Q: What does r2SCAN+rVV10 give for C4H12F3FeN2O4S in P-1?
A: The average atomic basin volume of nitrogen from Bader analysis is 10.0 Å3, the average atomic basin volume of hydrogen from Bader analysis is 4.4 Å3, the average atomic basin volume of iron from Bader analysis is 7.3 Å3, the average atomic basin volume of carbon from Bader analysis is 7.9 Å3, the average atomic basin volume of oxygen from Bader analysis is 16.3 Å3 and the average atomic basin volume of sulfur from Bader analysis is 3.6 Å3.

Q: What does r2SCAN give for LiZr5P6 in C2/m?
A: The average atomic basin volume of lithium from Bader analysis is 3.5 Å3, the average atomic basin volume of zirconium from Bader analysis is 13.5 Å3 and the average atomic basin volume of phosphorus from Bader analysis is 25.1 Å3.